{"formula": "Rb4NaTa5O15", "sg": "Pm, no. 6", "xc": "r2SCAN with spin-orbit coupling", "relative weight of the Rashba component in the r2SCAN conduction-band-edge spin texture [%]": 63, "fraction of the CBM spin texture along a single axis (r2SCAN) [%]": 81, "overall single-axis fraction of the CBM spin texture (r2SCAN) [%]": 81, "valley splitting at the valence band maximum (r2SCAN) [meV]": 0.000}
{"formula": "HgCdBe2S4", "sg": "I-42m, no. 121", "xc": "r2SCAN with spin-orbit coupling", "relative weight of the Rashba component in the r2SCAN conduction-band-edge spin texture [%]": 0.00, "fraction of the CBM spin texture along a single axis (r2SCAN) [%]": 50, "overall single-axis fraction of the CBM spin texture (r2SCAN) [%]": 50, "valley splitting at the valence band maximum (r2SCAN) [meV]": 0.000}
{"formula": "scheelite hafnium germanate", "xc": "r2SCAN with spin-orbit coupling", "relative weight of the Rashba component in the r2SCAN conduction-band-edge spin texture [%]": 0.00, "valley splitting at the valence band maximum (r2SCAN) [meV]": 0.000}
{"formula": "LiTaO2", "sg": "P63/mmc, no. 194", "xc": "r2SCAN with spin-orbit coupling", "relative weight of the Rashba component in the r2SCAN conduction-band-edge spin texture [%]": 0.00, "valley splitting at the valence band maximum (r2SCAN) [meV]": 0.000}
{"formula": "AuScS2", "sg": "R-3m, no. 166", "xc": "r2SCAN with spin-orbit coupling", "relative weight of the Rashba component in the r2SCAN conduction-band-edge spin texture [%]": 0.00, "valley splitting at the valence band maximum (r2SCAN) [meV]": 0.000}